Simulation summary

RPBE//r2SCAN+rVV10 run on initially bare AlN(10-10), after adsorbing 6.5 HF per nm², removal of one surface atom as AlF3(g), 0.93 nm² cell (remark: not checked against measurements; an upper bound) finished: removal energy at the easiest site found, with any ligands taken from the surface = 6.20 eV
r2SCAN-D4/SMD//B3LYP-D4 run on aqueous Si–N bond cleavage in Si(NH₂)₃-NHSi(NH₂)₃ (Si3N4 cluster model) by H2O with the assistance of H₃PO₄, associative pathway, 3 additional explicit waters, etchant concentration 1 mol/L (remark: this method missed its lab check; the change with temperature is unreliable; probably overstates the barrier, as another protonated group would leave first; ωB97M-V's Si-N barriers are far below those from measured etch rates) finished: common logarithm of the transition-state theory (TST) rate per bond per second in 1 molar etchant at 80 °C = 6.9, common logarithm of the transition-state theory (TST) rate per bond per second in 1 molar etchant at 160 °C = 8.1